DFT results

r2SCAN on r2SCAN+rVV10 geometries gives a Ti atom (bonded to 4 O, and to Ir of the surface) of intact adsorbed Ti(OMe)4 on bare Ir(111) (coverage 0.98 per nm²) an atoms-in-molecules (AIM) charge on Ti in the ground state of 2.03 e, an atoms-in-molecules (AIM) charge on Ti with the core vacancy present and its charge counted of 1.70 e and a Bader electron gain ΔN of the adsorbate in response to core ionization (overestimates the transferred charge) of 1.07.